First-principles data

| compound | space group | theory | remark | net magnetic moment [μB per atom] |
|---|---|---|---|---|
| Y₂ZrMoO₈ | I4̄, No. 82 | r²SCAN | - | 0.0 |
| Rb4CuSi2O7 | P-1 | r²SCAN+U | - | 0.0 |
| LiSrCl3 | Pnma | r²SCAN | - | 0.0 |
| SmRu₂Si₂ | I4/mmm, No. 139 | r²SCAN | 4f moments left out | 0.0 |